Simulation summary

orthorhombic SiTe2 [Ibam] was studied in r2SCAN, where its theoretical density equals 4.17 g cm⁻³, its energy above the convex hull of competing phases equals 24 meV per atom and its E_coh per atom equals 3.15 eV/atom. Experiment gives SiTe2 (CdI2 type, P-3m1) a density of 4.39 g/cm³ (pycnometry).